Within PBE, Al2Sc4YN7 [I4mm] (biaxial ε_∥ = -0.8%, (100) plane) is found to have a lattice constant c of 30.92 angstrom, a D_calc of 4.439 g/cm^3, an average nearest-neighbor distance ⟨d_NN⟩ of 2.103 angstrom, a shortest N–neighbor distance in the first coordination shell of 2.006 angstrom, a longest N–X distance (X = first-shell neighbor) of 2.432 angstrom and an ε_zz (z normal to the (100) plane) of 0.410 %.
Within PBE, ZnGeTi2O6 [R3] (remark: doubtful) is found to have a lattice constant c of 14.60 angstrom.